Computed values

Calculations on the (10-10) surface of 2H-silicon carbide (8.0 Å film with H-terminated surfaces) with MACE-MPA-0+D3(BJ) (machine-learned potential) yield a surface energy relative to the bulk and H2 molecules of -0.067 J/m². Calculations on the (010) surface of GeSi7 (Cmm2) (19.0 Å film, hydrogen-capped) with PET-OMat-S (machine-learned potential) yield a surface energy relative to the bulk and H2 molecules of 0.351 J/m². With LDA, we obtain for the (11-20) surface of Sn2SiGe3 (P3m1) (6.3 Å film with H-terminated surfaces) (remark: doubtful: it includes the strain energy of another functional's geometry) a surface energy relative to the bulk and H2 molecules of 0.170 J/m². With BLYP, we obtain for the (10-10) surface of 2H-silicon (16.6 Å film with H-terminated surfaces) (remark: doubtful: it includes the strain energy of another functional's geometry) a surface energy relative to the bulk and H2 molecules of 0.025 J/m². With MACE-MPA-0 (machine-learned potential), we obtain for the (100) surface of SnGeSi (Imm2) (6.2 Å film, hydrogen-capped) a surface energy relative to the bulk and H2 molecules of 0.184 J/m². Calculations on the (11-20) surface of GeSi3 (P3m1) (7.7 Å film with H-terminated surfaces) with LDA (remark: doubtful: it includes the strain energy of another functional's geometry) yield a surface energy relative to the bulk and H2 molecules of 0.080 J/m². Calculations on the (110) surface of cubic diamond (carbon) (6.3 Å film with H-terminated surfaces) with r²SCAN+rVV10 (remark: doubtful: it includes the strain energy of another functional's geometry) yield a surface energy relative to the bulk and H2 molecules of -0.581 J/m². Calculations on the (110) surface of alpha-tin (11.6 Å film with H-terminated surfaces) with PW91 yield a surface energy relative to the bulk and H2 molecules of 0.383 J/m². With MACE-MPA-0 (machine-learned potential), we obtain for the (110) surface of diamond-cubic germanium (Fd-3m) (8.0 Å film with H-terminated surfaces) a surface energy relative to the bulk and H2 molecules of 0.342 J/m². With MACE-MPA-0 (machine-learned potential), we obtain for the (110) surface of zinc-blende tin carbide (7.1 Å film with H-terminated surfaces) a surface energy relative to the bulk and H2 molecules of -0.619 J/m². With PBEsol+D3(BJ), we obtain for the (100) surface of Si5C (I-4m2) (7.1 Å film with H-terminated surfaces) (remark: doubtful: it includes the strain energy of another functional's geometry) a surface energy relative to the bulk and H2 molecules of -0.053 J/m². Calculations on the (11-20) surface of SnSi5 (P3m1) (7.9 Å film with H-terminated surfaces) with MACE-MPA-0 (machine-learned potential) yield a surface energy relative to the bulk and H2 molecules of 0.033 J/m². Calculations on the (11-20) surface of GeSi2 (P3m1) (7.8 Å film with H-terminated surfaces) with SevenNet-l3i5 (machine-learned potential) yield a surface energy relative to the bulk and H2 molecules of 0.232 J/m². With GGA-PBEsol, we obtain for the (110) surface of zinc-blende SiGe (7.8 Å film with H-terminated surfaces) a surface energy relative to the bulk and H2 molecules of 0.251 J/m². Calculations on the (11-20) surface of Si3Ge2Sn (P3m1) (6.0 Å film with H-terminated surfaces) with GGA-PBEsol yield a surface energy relative to the bulk and H2 molecules of 0.216 J/m². Calculations on the (100) surface of SnSi2Ge3 (I-4m2) (4.1 Å film with H-terminated surfaces) with GGA-PBE (remark: doubtful: it includes the strain energy of another functional's geometry) yield a surface energy relative to the bulk and H2 molecules of 0.269 J/m². With LDA, we obtain for the (110) surface of SnSiGe2 (I-42d) (8.4 Å film with H-terminated surfaces) a surface energy relative to the bulk and H2 molecules of 0.172 J/m². Calculations on the (001) surface of SnGe3 (C2/m) (14.3 Å film with H-terminated surfaces) with PET-OMat-S (machine-learned potential) yield a surface energy relative to the bulk and H2 molecules of 0.521 J/m². With PET-OMat-S (machine-learned potential), we obtain for the (11-20) surface of SnGe2 (P3m1) (6.3 Å film, hydrogen-capped) a surface energy relative to the bulk and H2 molecules of 0.278 J/m². With revPBE+D3(BJ), we obtain for the (100) surface of SiSn (Imm2) (4.2 Å film with H-terminated surfaces) (remark: doubtful: it includes the strain energy of another functional's geometry) a surface energy relative to the bulk and H2 molecules of 0.487 J/m². With optB88-vdW, we obtain for the (11-20) surface of GeSi5 (P3m1) (7.8 Å film, hydrogen-capped) (remark: doubtful: it includes the strain energy of another functional's geometry) a surface energy relative to the bulk and H2 molecules of 0.192 J/m². Calculations on the (010) surface of SnSi2 (Imm2) (18.6 Å film with H-terminated surfaces) with r²SCAN (remark: doubtful: it includes the strain energy of another functional's geometry) yield a surface energy relative to the bulk and H2 molecules of 0.316 J/m².